SnGe (space group Pmma), +0.8% uniaxial strain along [100] | PBEsol | volume 28.7 Å³/atom
ordered Sc0.75Ga0.25N (space group P21/m) | r2SCAN | energy of formation -1.68 eV/atom
NbMo (space group Cmm2), (001) in-plane biaxial strain of -1% | r2SCAN | longest distance from Mo to its first shell of neighbours 3.223 Å | strain normal to the (001) plane 1.078 %
Ba3SrRu2O9 (space group P-3m1) | PBEsol (remark: doubtful) | largest spin moment on one atom 0.225 μB
TiWAl (space group P-6m2) | r2SCAN | volume 15.8 Å³/atom
MnNbAs2 (space group P-3m1) | PET-OMat-S (machine-learned potential) | energy of formation -0.40 eV/atom
ordered Ge0.5Si0.5O2 (space group Pmn21), under +4.5% shear between [001] and [100] | PBEsol | calculated smallest direct gap 2.876 eV
rock-salt CrTe | r2SCAN | net moment 2.00 μB/atom; vs observed: CrTe (P63/mmc): saturation moment per atom = 1.25 μB
YPbPS (space group P4/mmm), (001) in-plane biaxial strain of +1.2% | PBE | strain normal to the (001) plane -0.311 %
FeRhAl2 (space group Fm-3m), at the lattice parameters of LiRhAl2 | r2SCAN (remark: doubtful) | density of states within about 0.2 eV of the Fermi level 0.548 states/eV per atom | spin polarisation near the Fermi level -59.02 % | largest spin moment on one atom 1.176 μB
θ-Al2O3 (space group C2/m), -2% axial strain in the [001] direction | PBEsol | lowest optical phonon at the zone centre (negative if imaginary) 179.8 cm⁻¹ | mean electronic relative permittivity 3.180 | long-wavelength refractive index (mean over directions) 1.783; vs observed: unstrained Al2O3 (amorphous): electronic permittivity = 3.2; unstrained Al2O3 (phase not stated): refractive index = 1.8 (rounded)
Ca2ZrMnBi4 (space group P-4m2) | PBEsol | density of states within about 0.2 eV of the Fermi level 0.551 states/eV per atom | spin polarisation near the Fermi level -54.85 % | largest spin moment on one atom 3.455 μB
FeNiS4 (space group P2/m), +1% uniaxial strain along [100], other dimensions held | PBE | calculated band gap 0.00 eV
LaYAl2O6 (space group R32) | PBE | calculated smallest direct gap 4.637 eV
BaSrF2Cl2 (space group Imma), uniaxial ε_[010] = +1%, ε_⊥ = 0 | r2SCAN+D4 | mean electron mass 0.58 m_e
YW2VO8 (space group P2/c) | PBE+U | energy of formation -2.62 eV/atom
In2S (space group Pn-3m) | r2SCAN | density of states within about 0.2 eV of the Fermi level 0.938 states/eV per atom
AlScGaN3 (space group P3m1) | PBE | energy of formation -0.98 eV/atom
Li2Cd5 (space group P4/mbm) | PET-OMAD-S (machine-learned potential) | energy of formation -0.13 eV/atom
Ta2NbSi6 (space group C222), (001) in-plane biaxial strain of -1% | BLYP | density of states within about 0.2 eV of the Fermi level 0.345 states/eV per atom
PdAuSn8 (space group C222), (001) in-plane biaxial strain of +1% | PET-OMAD-S (machine-learned potential) | volume 24.4 Å³/atom
VWO5 (space group Cc) | vdW-DF | largest spin moment on one atom 0.926 μB
Mg7Li (space group P-6m2), (0001) in-plane biaxial strain of -1% | SCAN | density of states within about 0.2 eV of the Fermi level 0.357 states/eV per atom
CaBaHf2O6 (space group Amm2), at the lattice parameters of CaPbHf2O6 | mBJ | mean electron mass 0.66 m_e